Within r²SCAN, substitutional Cu on Sc sites at the Σ5 (210)[001] STGB in L1₂ Al$_3$Sc (number of solute atoms per unit GB area = 0.89 nm⁻²) is found to have a min. Cu-Al interatomic distance, d$_{min}$ of 2.50 Å, a min. Cu-Sc interatomic distance, d$_{min}$ of 2.76 Å and a Δδ$_n$ (normal expansion, relative to clean GB) of -0.02 Å.